{"compound": "diamond cubic Si", "space_group": "Fd-3m", "system": "As on Si's site next to interstitial F, charge 0, C3v symmetry, atom: the defect's F, with 1 Si as neighbours", "method": "RPBE at r²SCAN's lattice", "highest vibrational frequency from a single-atom partial Hessian (all other atoms frozen, 64-site supercell) [1/cm]": 363}
{"compound": "4H-SiC", "space_group": "P63mc, #186", "system": "vacancy–N defect pair (V_Si–N_C), 4H polytype, charge -1, Cs symmetry, atom: the defect's N, with 3 Si as neighbours", "method": "r2SCAN", "Einstein wavenumber ν̃_E in the stiffest direction with the remaining atoms held fixed [1/cm]": 766, "Einstein-oscillator wavenumber ν̃_E for one atom vibrating along its second-stiffest axis in an otherwise rigid lattice [1/cm]": 763, "lowest vibrational wavenumber from the single-atom partial Hessian (all other atoms frozen) [1/cm]": 452}